Computed values

At the r²SCAN+U level, Li₂MnVF₆ (R3) shows a net moment of 0.20 μB per atom.

According to GGA-PBE, Cs4PdAu4 (I4/mmm) has a net moment of 0.00 μB per atom.

According to r²SCAN+rVV10, EuPO₂N (Cmc2₁) has a net moment of 1.40 μB per atom.

At the r²SCAN+rVV10 level, KAsTe₂ (R3̄m) shows a net moment of 0.00 μB per atom.